Computed values

| Formula | Space group | Theory | Alloy formation enthalpy from the Cm parent compounds HfPt2Se5Te and HfPt2S5Te [meV per atom] |
|---|---|---|---|
| Pt2HfSeS4Te | Cm, #8 | r2SCAN+D3(BJ) | -17.30 |
| Pt2HfSe3S2Te | Cm, #8 | r2SCAN+D3(BJ) | -6.443 |